ωB97M-V//r2SCAN+rVV10 predicts that the reaction Ga(CH3)* + 2 F* → Ga vacancy + GaF2(CH3)(g) at a top Ga atom (originally bonded to 5 F) on fivefold site on the (01-12) surface of GaF3 (periodic surface cell, 2.01 nm² in area) (remark: not checked against measurements; a state may be metastable) has an energy cost of releasing the etch product from the surface into the gas phase of 3.54 eV.
RPBE//r2SCAN+rVV10 predicts that the reaction Co(Me2amd)* + Cl* → Co vacancy + CoCl(Me2amd)(g) (Me2amd = N,N'-dimethylacetamidinate) at a top Co atom (originally bonded to 5 Cl) on (10-14) surface of CoCl2 (periodic surface cell, 1.49 nm² in area) (remark: not checked against measurements; another spin state is close in energy) has an energy cost of releasing the etch product from the surface into the gas phase of 0.36 eV.
HSE06-D3(BJ)//r2SCAN+rVV10 gives the reaction Al(acnac)3* + 3 H* (on O) → Al vacancy holding 3 H + Al(acnac)3(g) (acnac = 4-iminopent-2-en-2-olate) at a top Al atom (originally bonded to 3 O) on amorphous Al2O3 with an unpassivated surface (periodic surface cell, 1.11 nm² in area) (remark: not checked against measurements; a state may be metastable; crowded by its periodic images; one patch of a glass that a learned potential made) an energy cost of releasing the etch product from the surface into the gas phase of 2.84 eV.
HSE06-D3(BJ)//r2SCAN+rVV10 predicts that the reaction ZrI3* + F* → Zr vacancy + ZrFI3(g) at a top Zr atom (originally bonded to 6 F) on β-ZrF4 (100) facet (periodic surface cell, 1.54 nm² in area) (remark: not checked against measurements) has an energy cost of releasing the etch product from the surface into the gas phase of 2.17 eV.
HSE06-D3(BJ)//r2SCAN+rVV10 predicts that the reaction HfI* + 3 F* → Hf vacancy + HfF3I(g) at a top Hf atom (originally bonded to 6 F) on amorphous HfF4 (1.39 nm² cell) (remark: not checked against measurements; one site of one small amorphous model) has an energy cost of releasing the etch product from the surface into the gas phase of 2.80 eV.
rev-vdW-DF2//r2SCAN+rVV10 gives the reaction La(NH3)* + 3 F* → La vacancy + LaF3(NH3)(g) at a top La atom (originally bonded to 9 F) on (0001) surface of LaF3 (periodic surface cell, 1.33 nm² in area) (remark: not checked against measurements) an energy cost of releasing the etch product from the surface into the gas phase of 5.26 eV.
HSE06-D3(BJ)//r2SCAN+rVV10 predicts that the reaction ZnCl2(PMe3)2* + 2 H* (on O) → Zn vacancy holding 2 H + ZnCl2(PMe3)2(g) at a top Zn atom (originally bonded to 3 O) on clean w-ZnO(10-10) (periodic surface cell, 1.34 nm² in area) (remark: not checked against measurements; a state may be metastable) has an energy cost of releasing the etch product from the surface into the gas phase of 3.79 eV.
HSE06-D3(BJ)//r2SCAN+rVV10 gives the reaction Mg(N2H4)2* + 2 Cl* → Mg vacancy + MgCl2(N2H4)2(g) at a top Mg atom (originally bonded to 5 Cl) on (10-14) surface of MgCl2 (periodic surface cell, 1.56 nm² in area) (remark: not checked against measurements) an energy cost of releasing the etch product from the surface into the gas phase of 3.49 eV.
HSE06-D3(BJ)//r2SCAN+rVV10 gives the reaction Ni(CH3)* + Cl* → Ni vacancy + NiCl(CH3)(g) at a top Ni atom (originally bonded to 5 Cl) on NiCl2(10-14) (1.44 nm² cell) (remark: not checked against measurements; another spin state is close in energy) an energy cost of releasing the etch product from the surface into the gas phase of 2.56 eV.
r2SCAN+rVV10 predicts that the reaction Ti(OCH3)4* + 4 H* (on O) → Ti vacancy holding 4 H + Ti(OCH3)4(g) at a top Ti atom (originally bonded to 5 O) on bare anatase TiO2(101) (periodic surface cell, 1.55 nm² in area) (remark: not checked against measurements; a state may be metastable) has an energy cost of releasing the etch product from the surface into the gas phase of 2.76 eV.
rev-vdW-DF2//r2SCAN+rVV10 predicts that the reaction CuCl2(PMe3)* → CuCl2(PMe3)(g) at the added Cu atom (originally bonded to 3 Cu) on Cu(111) slab with an adatom (periodic surface cell, 1.37 nm² in area) (remark: not checked against measurements; a ligand lies nearer to the terrace than to the adatom; a state may be metastable) has an energy cost of releasing the etch product from the surface into the gas phase of 2.76 eV.
HSE06-D3(BJ)//r2SCAN+rVV10 gives the reaction InI2* + F* → In vacancy + InFI2(g) at a top In atom (originally bonded to 3 O and 3 F) on fluorinated bixbyite In2O3(111), with 3.4 F per nm² (1.78 nm² cell) (remark: not checked against measurements; a state may be metastable) an energy cost of releasing the etch product from the surface into the gas phase of 5.66 eV.
HSE06-D3(BJ)//r2SCAN+rVV10 predicts that the reaction Cu(acac)2* + 2 H* (on O) → Cu vacancy holding 2 H + Cu(acac)2(g) at a top Cu atom (originally bonded to 3 O) on clean CuO(111) surface (periodic surface cell, 1.39 nm² in area) (remark: not checked against measurements; a state may be metastable; another spin state is close in energy; crowded by its periodic images; r2SCAN+rVV10 distorts this crystal's cell) has an energy cost of releasing the etch product from the surface into the gas phase of 2.92 eV.
r2SCAN+rVV10 gives the reaction Zr* + 4 F* → Zr vacancy + ZrF4(g) at a top Zr atom (originally bonded to already come out onto the surface, 6.4 Å from its site, and has 6 F) on surface-fluorinated monoclinic ZrO2(-111) (F coverage: 18.0 atoms/nm²) (with surface reconstruction, 1.33 nm² surface cell) (remark: not checked against measurements; the surface has many rebuilt forms, and lower ones may exist; the surface is metastable, as it has a lower form) an energy cost of releasing the etch product from the surface into the gas phase of 2.53 eV.
r2SCAN+rVV10 predicts that the reaction Al(py)2* + 3 F* → Al vacancy + AlF3(py)2(g) (py = pyridine) at a top Al atom (originally bonded to 5 F) on (01-12) surface of α-AlF3 at its pentacoordinate site (periodic surface cell, 1.92 nm² in area) (remark: not checked against measurements; a state may be metastable) has an energy cost of releasing the etch product from the surface into the gas phase of 4.29 eV.
ωB97M-V//r2SCAN+rVV10 predicts that the reaction Zn(TMEDA)* + 2 Cl* → Zn vacancy + ZnCl2(TMEDA)(g) (TMEDA = tetramethylethylenediamine) at a top Zn atom (originally bonded to 4 Cl) on delta-ZnCl2 (100) (periodic surface cell, 1.82 nm² in area) (remark: not checked against measurements) has an energy cost of releasing the etch product from the surface into the gas phase of 1.77 eV.
HSE06-D3(BJ)//r2SCAN+rVV10 gives the reaction Hf(C2H5)2* + 2 Cl* → Hf vacancy + HfCl2(C2H5)2(g) at a top Hf atom (originally bonded to 4 O and 3 Cl) on chlorinated m-HfO2(-111) with 9.2 Cl/nm² (periodic surface cell, 1.31 nm² in area) (remark: not checked against measurements; includes the strain of a crowded layer; may include a rearrangement of the surface) an energy cost of releasing the etch product from the surface into the gas phase of 2.08 eV.
rev-vdW-DF2//r2SCAN+rVV10 gives the reaction Sc(OCH3)2* + F* → Sc vacancy + ScF(OCH3)2(g) at a top Sc atom (originally bonded to 5 F) on fivefold site on the (100) surface of ScF3 (periodic surface cell, 1.62 nm² in area) (remark: not checked against measurements; the vacancy's form may be peculiar to r2SCAN+rVV10) an energy cost of releasing the etch product from the surface into the gas phase of 5.14 eV.
ωB97M-V//r2SCAN+rVV10 gives the reaction Ga(CH3CN)* + 3 F* → Ga vacancy + GaF3(CH3CN)(g) at a top Ga atom (originally bonded to 3 F and 2 O) on fluorinated (010)-oriented beta-phase Ga2O3, fluorine areal density 11.6×10¹⁴ cm⁻² (periodic surface cell, 1.37 nm² in area) (remark: not checked against measurements; the surface is metastable, as it has a lower form) an energy cost of releasing the etch product from the surface into the gas phase of 5.19 eV.
r2SCAN+rVV10 gives the reaction Cu(C2H5)2* → Cu vacancy + Cu(C2H5)2(g) at a top Cu atom (originally bonded to 4 Cl) on (001) surface of CuCl2 (periodic surface cell, 1.67 nm² in area) (remark: not checked against measurements; a lower magnetic state may exist; a state may be metastable; an electron also moves, which the equation doesn't show; its electronic state is in doubt) an energy cost of releasing the etch product from the surface into the gas phase of 3.63 eV.
HSE06-D3(BJ)//r2SCAN+rVV10 predicts that the reaction In(hfac)* + 2 F* → In vacancy + InF2(hfac)(g) at a top In atom (originally bonded to 6 F) on (01-12) surface of InF3 (periodic surface cell, 1.17 nm² in area) (remark: not checked against measurements) has an energy cost of releasing the etch product from the surface into the gas phase of 4.40 eV.
RPBE//r2SCAN+rVV10 gives the reaction Fe(CO)* + 2 Cl* → Fe vacancy + FeCl2(CO)(g) at a top Fe atom (originally bonded to 5 Cl) on (10-14) surface of FeCl2 (periodic surface cell, 1.50 nm² in area) (remark: not checked against measurements; another spin state is close in energy; includes a rearrangement of the surface; its electronic state is in doubt; the vacancy's form may be peculiar to r2SCAN+rVV10) an energy cost of releasing the etch product from the surface into the gas phase of -0.30 eV.
rev-vdW-DF2//r2SCAN+rVV10 gives the reaction LaI* + 2 Cl* → La vacancy + LaCl2I(g) at a top La atom (originally bonded to 8 Cl) on LaCl3(10-10) (1.96 nm² cell) (remark: not checked against measurements) an energy cost of releasing the etch product from the surface into the gas phase of 4.58 eV.
RPBE//r2SCAN+rVV10 gives the reaction Y(hfac)* + 2 F* → Y vacancy + YF2(hfac)(g) at a top Y atom (originally bonded to 3 O and 3 F) on surface-fluorinated bixbyite Y2O3(111) (F coverage: 3.1 atoms/nm²) (periodic surface cell, 1.94 nm² in area) (remark: not checked against measurements; a state may be metastable) an energy cost of releasing the etch product from the surface into the gas phase of 4.16 eV.